DFT results

r2SCAN+rVV10 with HSE06 band edges predicts that the Bi2Ru2O7(111)/Ge(111) contact (remark: this method failed a lab check: a barrier's change between two metals on one substrate) has an n-type Schottky barrier height of 0.78 eV and a p-type Schottky barrier height of -0.10 eV.
r2SCAN with HSE06 band edges predicts that VSn2 on 6H-SiC(0001) (remark: this method failed its lab check) has an n-type Schottky barrier height of 1.01 eV and a p-type Schottky barrier height of 1.89 eV.
r2SCAN+rVV10 with HSE06 band edges predicts that Pm-3m SrHg(110) on P31c Si3N4(10-10) (remark: this method failed a lab check: a barrier's change between two metals on one substrate) has an n-type Schottky barrier height of 3.12 eV and a p-type Schottky barrier height of 3.02 eV.
r2SCAN+rVV10 with HSE06 band edges predicts that the MoB(001)/MgF2(100) contact (remark: this method failed a lab check: a barrier's change between two metals on one substrate) has an n-type Schottky barrier height of 2.93 eV and a p-type Schottky barrier height of 6.71 eV.
r2SCAN with HSE06 band edges predicts that W5Si3 on N-terminated diamond(110) (remark: this method failed its lab check) has an n-type Schottky barrier height of 2.90 eV and a p-type Schottky barrier height of 2.40 eV.
HSE predicts that TiN(111)/Si(111) interface with Al substituted for Si (1.95×10¹⁴/cm²) (remark: a lone dopant may differ; an idealized interface; the same calculation in r2SCAN failed its lab check) has an electron Schottky barrier height of 0.39 eV and a Schottky barrier height for holes of 0.76 eV.
r2SCAN with hybrid band edges predicts that the La0.8Y0.2O1.29N0.14/GaN insulator-semiconductor interface (remark: a learned potential made the glass; this method failed a lab check: barrier for electrons) has a conduction-edge offset (La0.8Y0.2O1.29N0.14 relative to GaN) of 1.111 eV.
r2SCAN with HSE06 band edges gives ScCu on 4H-SiC(000-1) (remark: this method failed its lab check) an n-type Schottky barrier height of 1.59 eV and a p-type Schottky barrier height of 1.54 eV.
r2SCAN+rVV10 with HSE06 band edges predicts that the tetragonal MoO2(101)/Na2Te(110) contact (remark: this method failed a lab check: a barrier's change between two metals on one substrate) has an n-type Schottky barrier height of 0.82 eV and a p-type Schottky barrier height of 1.90 eV.
r2SCAN with HSE06 band edges predicts that LaSi on Si(001), with segregated In (remark: this method failed its lab check) has an n-type Schottky barrier height of 0.23 eV and a p-type Schottky barrier height of 0.89 eV.
r2SCAN+rVV10 with HSE06 band edges predicts that the Fe3Al(110)/AlInP2(100) [zincblende (110)] contact (remark: this method failed a lab check: a barrier's change between two metals on one substrate) has an n-type Schottky barrier height of 0.71 eV and a p-type Schottky barrier height of 1.48 eV.
r2SCAN with HSE06 band edges gives VPt2 on ZnSe(001) (remark: this method failed its lab check) an n-type Schottky barrier height of 1.30 eV and a p-type Schottky barrier height of 0.99 eV.